Calculations on a (100)-oriented CrBO4 surface [I-4] (4.6 Å film) with PBEsol yield a valence band maximum below the vacuum level of 6.50 eV.